Calculated properties

amorphous-phase Hf2Si2O5N2, one N2 molecule, at one cell's bottleneck, in a ring of 3 Hf, 1 Si, 3 N and 1 O atoms, centred 2.15 Å from the nearest atom of the undisturbed glass, closest contact N to N 2.34 Å
functional: r²SCAN on r²SCAN+rVV10 geometries
remark: not checked against measurements; a learned potential made the glass; for the intact gas, which may also react with the glass; the gas is partly an ion, which semilocal DFT favours
energy barrier for permeation from the gas phase to the highest saddle point on the most favourable path through the glass: 2.98 eV
activation energy for diffusion, from the most stable site to the top of the easiest path through the glass: 2.60 eV

amorphous-phase Sc2O3, one Kr atom, at one cell's bottleneck, in a ring of 5 Sc and 5 O atoms, centred 0.7 Å from the nearest atom of the undisturbed glass, closest contact Kr to Sc 2.52 Å
functional: r²SCAN+rVV10
remark: not checked against measurements; a learned potential made the glass; bonds of the glass change; counted from a lower form of the glass; one of the path's saddles is unconfirmed, so the barrier may be too low; a lower path may be missing
energy barrier for permeation from the gas phase to the highest saddle point on the most favourable path through the glass: 6.49 eV
activation energy for diffusion, from the most stable site to the top of the easiest path through the glass: 4.26 eV
zero-point energy (ZPE) correction to the energy barrier for permeation: 0.03 eV

amorphous-phase GeSe2, one CO2 molecule, diffusion bottleneck in a single cell, its center 2.28 Å from the closest atom of the guest-free glass, closest contact d(O–Se) = 3.00 Å
functional: r²SCAN on r²SCAN+rVV10 geometries
remark: not checked against measurements; a learned potential made the glass
energy barrier for permeation from the gas phase to the highest saddle point on the most favourable path through the glass: 0.74 eV
activation energy for diffusion, from the most stable site to the top of the easiest path through the glass: 0.88 eV

amorphous-phase As2Se3, one HF molecule
functional: r²SCAN+rVV10
remark: not checked against measurements; a learned potential made the glass; in some cells a lower path may be missing, or the gas only turns or shifts at the saddle
median permeation barrier over 5 cells (highest point on the lowest-barrier path through the glass, relative to the free gas): 0.25 eV
permeation barrier including zero-point energy, from the gas phase to the top of the easiest path through the glass (median over 5 cells): 0.30 eV
median diffusion barrier over 5 cells (highest point on the lowest-barrier path through the glass, relative to the lowest-energy site): 0.76 eV
diffusion barrier including zero-point energy, from the lowest-energy site to the top of the easiest path through the glass (median over 5 cells): 0.75 eV

non-crystalline SiO2 of normal mass density from a bond-switching simulation, one Xe atom, at one cell's bottleneck, in a ring of 7 Si and 7 O atoms, centred 2.21 Å from the nearest atom of the undisturbed glass, closest contact Xe to O 2.74 Å
functional: PBE0-D3(BJ) on r²SCAN+rVV10 geometries
remark: not checked against measurements; the glass is a bond-switching model
energy barrier for permeation from the gas phase to the highest saddle point on the most favourable path through the glass: 2.21 eV
activation energy for diffusion, from the most stable site to the top of the easiest path through the glass: 2.66 eV

amorphous-phase ZnSnO3, one Ne atom, at one cell's bottleneck, in a ring of 2 Sn, 4 Zn and 6 O atoms, centred 1.44 Å from the nearest atom of the undisturbed glass, closest contact Ne to O 2.18 Å
functional: r²SCAN on r²SCAN+rVV10 geometries
remark: not checked against measurements; a learned potential made the glass; bonds of the glass change
energy barrier for permeation from the gas phase to the highest saddle point on the most favourable path through the glass: 2.72 eV

amorphous-phase CaMgSi2O6, one triplet O2 molecule, at one cell's bottleneck, in a ring of 2 Ca, 1 Mg, 4 Si and 7 O atoms, centred 2.2 Å from the nearest atom of the undisturbed glass, closest contact O to O 2.40 Å
functional: r²SCAN on r²SCAN+rVV10 geometries
remark: not checked against measurements; a learned potential made the glass; bonds of the glass change; the search can miss sites where the gas takes an electron or reacts
energy barrier for permeation from the gas phase to the highest saddle point on the most favourable path through the glass: 1.52 eV
activation energy for diffusion, from the most stable site to the top of the easiest path through the glass: 1.60 eV

amorphous GeO2, one H2 molecule, at one cell's bottleneck, in a ring of 8 Ge and 8 O atoms, centred 2.21 Å from the nearest atom of the undisturbed glass, closest contact H to O 2.07 Å
functional: rev-vdW-DF2 on r²SCAN+rVV10 geometries
remark: not checked against measurements; a learned potential made the glass
energy barrier for permeation from the gas phase to the highest saddle point on the most favourable path through the glass: 0.27 eV
activation energy for diffusion, from the most stable site to the top of the easiest path through the glass: 0.40 eV

amorphous SiO_x (x = 1.5) in a supercell of composition Si44O66, one Ar atom, at one cell's bottleneck, in a ring of 6 Si and 6 O atoms, centred 1.95 Å from the nearest atom of the undisturbed glass, closest contact Ar to O 2.48 Å
functional: PBE0-D3(BJ) on r²SCAN+rVV10 geometries
remark: not checked against measurements; the glass is a bond-switching model
energy barrier for permeation from the gas phase to the highest saddle point on the most favourable path through the glass: 2.19 eV
activation energy for diffusion, from the most stable site to the top of the easiest path through the glass: 2.46 eV

amorphous-phase Al3O3N, one Ne atom
functional: r²SCAN on r²SCAN+rVV10 geometries
remark: not checked against measurements; a learned potential made the glass; in some cells the top is approximate, as no saddle converged, or what the saddle joins is unconfirmed, or the barrier is only a lower bound for its path
median permeation barrier over 5 cells (highest point on the lowest-barrier path through the glass, relative to the free gas): 3.10 eV
median diffusion barrier over 5 cells (highest point on the lowest-barrier path through the glass, relative to the lowest-energy site): 2.40 eV

amorphous-phase Zr2Al2O7, one N2 molecule, at one cell's bottleneck, in a ring of 3 Al, 2 Zr and 5 O atoms, centred 1.45 Å from the nearest atom of the undisturbed glass, closest contact N to O 2.20 Å
functional: rev-vdW-DF2 on r²SCAN+rVV10 geometries
remark: not checked against measurements; a learned potential made the glass; bonds of the glass change; for the intact gas, which may also react with the glass; a lower path may be missing
energy barrier for permeation from the gas phase to the highest saddle point on the most favourable path through the glass: 4.89 eV
activation energy for diffusion, from the most stable site to the top of the easiest path through the glass: 3.82 eV

amorphous-phase TiSi2O6, one He atom, at one cell's bottleneck, in a ring of 3 Ti, 4 Si and 7 O atoms, centred 2.07 Å from the nearest atom of the undisturbed glass, closest contact He to O 2.25 Å
functional: PBE0-D3(BJ) on r²SCAN+rVV10 geometries
remark: not checked against measurements; a learned potential made the glass
energy barrier for permeation from the gas phase to the highest saddle point on the most favourable path through the glass: 0.25 eV
activation energy for diffusion, from the most stable site to the top of the easiest path through the glass: 0.30 eV

Si22C22O33H66 model of organosilicate glass (SiCOH) with a methyl-to-silicon ratio of 1, one Kr atom, diffusion bottleneck in a single cell, its center 1.68 Å from the closest atom of the guest-free glass, closest contact d(Kr–H) = 2.78 Å
functional: PBE0-D3(BJ) on r²SCAN+rVV10 geometries
remark: not checked against measurements; the glass is a bond-switching model; what the saddle joins is unconfirmed; the top is approximate, as no saddle converged
energy barrier for permeation from the gas phase to the highest saddle point on the most favourable path through the glass: 0.35 eV
activation energy for diffusion, from the most stable site to the top of the easiest path through the glass: 0.61 eV

hydrogenated amorphous silicon carbon nitride (SiCN:H) with 21 at.% H (model composition Si46N32C26H28), one HCl molecule, at one cell's bottleneck, in a ring of 10 Si, 6 C and 4 N atoms, centred 1.77 Å from the nearest atom of the undisturbed glass, closest contact H to H 1.42 Å
functional: r²SCAN+rVV10
remark: not checked against measurements; the glass is a bond-switching model; for the intact gas, which may also react with the glass
energy barrier for permeation from the gas phase to the highest saddle point on the most favourable path through the glass: 0.84 eV
zero-point energy (ZPE) correction to the energy barrier for permeation: 0.05 eV

amorphous-phase Si4O5N2, one Xe atom, at one cell's bottleneck, in a ring of 8 Si, 1 N and 7 O atoms, centred 1.84 Å from the nearest atom of the undisturbed glass, closest contact Xe to O 2.61 Å
functional: r²SCAN+rVV10
remark: not checked against measurements; a learned potential made the glass
energy barrier for permeation from the gas phase to the highest saddle point on the most favourable path through the glass: 4.99 eV
activation energy for diffusion, from the most stable site to the top of the easiest path through the glass: 4.73 eV
zero-point energy (ZPE) correction to the energy barrier for permeation: 0.02 eV

amorphous-phase HfAl2O5, one H2 molecule, at one cell's bottleneck, in a ring of 3 Al, 2 Hf and 5 O atoms, centred 1.59 Å from the nearest atom of the undisturbed glass, closest contact H to O 1.93 Å
functional: PBE0-D3(BJ) on r²SCAN+rVV10 geometries
remark: not checked against measurements; a learned potential made the glass; bonds of the glass change; for the intact gas, which may also react with the glass
energy barrier for permeation from the gas phase to the highest saddle point on the most favourable path through the glass: 1.76 eV
activation energy for diffusion, from the most stable site to the top of the easiest path through the glass: 1.50 eV